Calculated properties

Task: estimate the r²SCAN + SOC result for Rb5O2F (Cmcm).
Answer: spin splitting ΔEVB 0.00 meV, valence-band spin-splitting coefficient α 0.00 eV Å, conduction-band spin splitting 0.00 meV and spin-splitting coefficient α for conduction electrons 0.00 eV Å